First-principles data

Within HSE06 hybrid DFT, Cs2Pt3Se4 (space group Fmmm) is found to have a calculated bandgap energy of 2.27 eV. Within DFT (PBEsol), Si<sub>2</sub>SO<sub>3</sub> (space group C2, no. 5) is found to have a calculated bandgap energy of 4.61 eV. Within HSE06 hybrid DFT, InGa<sub>4</sub>P<sub>2</sub>As<sub>3</sub> (space group R3m, no. 160) (-2.4% biaxial strain in the (0001) plane) is found to have a calculated bandgap energy of 1.54 eV. ordered In<sub>0.25</sub>Al<sub>0.75</sub>Sb (space group Pmm2, no. 25) was studied in HSE06 hybrid DFT, where its calculated bandgap energy equals 1.45 eV. Cs<sub>2</sub>PbBr<sub>6</sub> (space group Fm-3m, no. 225) (on the lattice of Cs2TiBr6) was studied in HSE06 hybrid DFT, where its calculated bandgap energy equals 1.39 eV. Within rev-vdW-DF2, CdInGaSnAs<sub>4</sub> (space group I-4, no. 82) is found to have a calculated bandgap energy of 0.00 eV. Ag<sub>2</sub>CuAl (space group Imm2, no. 44) (on the lattice of Ag2CuIn) was studied in HSE06 hybrid DFT, where its calculated bandgap energy equals 0.00 eV. Within sX-LDA, Cu<sub>5</sub>In (space group C2/m, no. 12) is found to have a calculated bandgap energy of 0.00 eV. V2O5 (space group C2/m) was studied in DFT-LDA, where its calculated bandgap energy equals 1.16 eV. Experiment gives V2O5 (Pmmn) a band gap of 2.17 eV. Mg2Cd2Zn2Se5S (space group C2) was studied in DFT (PBEsol), where its calculated bandgap energy equals 1.28 eV. Pb2HgZnS4 (space group P3m1) (on the lattice of Cd2HgZnS4) was studied in HSE06 hybrid DFT, where its calculated bandgap energy equals 0.93 eV. NbTiN (space group P31m, no. 157) (on the lattice of NbVN) was studied in TM, where its calculated bandgap energy equals 0.00 eV.